Q: What does DFT-PBE give for In$_{2}$BPAs$_{2}$ (space group I$\bar{4}$m2)?
A: The lattice parameter a is 3.918 angstrom, the unit cell dimension c is 17.71 angstrom, the ρ$_{calc}$ is 5.145 g/cm3, the ⟨d$_{NN}$⟩ is 2.386 angstrom and the mean interatomic distance between indium and its 4 nearest neighbouring atoms is 2.570 angstrom.

Q: What does rVV10 give for a neutral Te vacancy (site 4 of 4) in WMo3Te8 (space group P-6m2) (36-atom cell, from the pure elements)?
A: The formation energy is 1.91 eV.

Task: estimate the SCAN result for vacancy-ordered double perovskite K$_{2}$PtBr$_{6}$ (remark: doubtful: it includes the strain energy of another functional's geometry).
Answer: heat of formation -1.29 eV atom⁻¹
Experiment gives K2PtBr6 (Fm-3m) a formation enthalpy of -1040 kJ/mol (single crystal, 298 K).

Q: What does MACE-MPA-0+D3(BJ) (machine-learned potential) give for In$_{2}$SeS (space group R3m)?
A: The volume is 28.7 Å3/atom.

Task: estimate the DFT (LDA) result for a sheet of BiSbSeTe$_{2}$ (space group C2/m) (3-layer).
Answer: electron affinity (EA) 4.86 eV

Q: What does DFT-PBEsol give for the (11$\bar{2}$0) surface of WC-type NbN (film 5.9 angstroms in thickness)?
A: The electron work function is 4.07 eV.
Experiment gives NbN (phase not stated) a work function of 3.92 eV.

Q: What does DFT-r2SCAN give for the (0 0 1) surface of TiSi2-type TiGe$_{2}$ (film 6.6 angstroms in thickness) (remark: doubtful: it includes the strain energy of another functional's geometry)?
A: The γ$_{surf}$ is 1.70 J/m2.

Task: estimate the PET-OMAD-S+D3(BJ) (machine-learned potential) result for a sheet of GeP (space group C2/m) (2-layer).
Answer: cleaving energy 0.87 J/m2